Computed values

| Crystal | Case | Method | Minimum H-Cu distance between adsorbate H and surface Cu [Å] | Largest C-H bond length change, adsorbed minus free molecule [Å] | Largest In-N bond length change, adsorbed minus free molecule [Å] | Largest-magnitude change in C-C bond length on adsorption (signed) [Å] |
|---|---|---|---|---|---|---|
| tris(N,N'-diisopropylformamidinato)indium adsorbed on bare Cu(111) | coverage 0.67 per nm², intact | r²SCAN+rVV10 | 1.93 | 0.037 | 0.031 | -0.012 |